First-principles data

Measurements on unstrained AgIn2 (C16, I4/mcm) find a band gap of 0 eV (a metal, no gap). SCAN+rVV10 gives phi-AgIn<sub>2</sub> in No. 140 (under uniaxial strain of +1.5% in the [001] direction, other dimensions fixed) a theoretical band gap of 0.00 eV.

r²SCAN predicts that YHf<sub>2</sub>NbO<sub>8</sub> in No. 119 has a theoretical band gap of 3.10 eV.